We ran DFT (LDA) on monoclinic B₂AsP (space group Cm, monoclinic) and found that its energy of mixing ΔE_mix (reference states: BP and BAs, both in space group P63mc) is 15.55 meV per atom.